First-principles data

## CaLaCuGa intermetallic (space group F-43m), (110) slab, 5.1 Å thin film
LDA results
remark: doubtful: it includes the strain energy of another functional's geometry
surface energy γ: 0.8 J m-2

## (001) vanadium metal surface (space group Pm-3n), 11.2 Å thin film
LDA results
remark: doubtful: it includes the strain energy of another functional's geometry
surface energy γ: 2.9 J m-2
experimental value: V (bcc, Im-3m): mean surface energy 2.5 J/m²

## CaIrSn (space group P4/nmm), (100) surface, 4.4 Å film
r²SCAN results
surface energy γ: 1.0 J m-2

## Ti4AgAl5 (space group P4/mmm), (110) surface, 6.0 Å film
r²SCAN results
surface energy γ: 1.7 J m-2

## scandium tungsten carbide Sc2W2C3 (space group C2/m), (110) slab, 9.1 Å thin film
vdW-DF3-opt1 results
remark: doubtful: it includes the strain energy of another functional's geometry
surface energy γ: 2.7 J m-2

## Ba2Pt2Al (space group R-3m), (10-10) surface, 7.5 Å film
HSE06 results
remark: doubtful: it includes the strain energy of another functional's geometry
surface energy γ: 0.7 J m-2

## strontium zirconium oxide Sr2Zr3O8 (space group C2/m), (110) slab, 16.9 Å thin film
r²SCAN+D3(BJ) results
surface energy γ: 1.2 J m-2

## Mg6AuZn intermetallic (space group I4/mmm), (100) slab, 6.8 Å thin film
HSE06 results
remark: doubtful: it includes the strain energy of another functional's geometry
surface energy γ: 0.8 J m-2

## Ca2RhN2 (space group I4/mmm), (001) surface, 12.2 Å film
LDA results
remark: doubtful: it includes the strain energy of another functional's geometry
surface energy γ: 1.0 J m-2

## (11-20) rhombohedral barium cerium oxide surface, 9.4 Å thin film
MACE-MPA-0 (machine-learned potential) results
surface energy γ: 0.7 J m-2

## Sc3RuAg2 intermetallic (space group P4/mmm), (110) slab, 6.9 Å thin film
PET-OMAD-S (machine-learned potential) results
surface energy γ: 1.4 J m-2

## (100) CaFeO2Cl surface (space group C2/m), 14.1 Å thin film
HSE06 results
remark: not the ground state; doubtful: it includes the strain energy of another functional's geometry
surface energy γ: 0.8 J m-2

## (001) neptunium monoarsenide surface (space group Fm-3m), 5.7 Å thin film
PET-OMat-S (machine-learned potential) results
surface energy γ: 0.8 J m-2

## Ag3Al4 intermetallic (space group R-3m), (10-11) slab, 7.6 Å thin film
r²SCAN results
surface energy γ: 1.0 J m-2

## strontium bismuth sulfide Sr3BiS4 (space group I4/mmm), (100) slab, 9.0 Å thin film
MACE-MPA-0 (machine-learned potential) results
surface energy γ: 0.3 J m-2

## (110) nickel monoboride surface (space group Pnma), 7.8 Å thin film
r²SCAN results
surface energy γ: 2.1 J m-2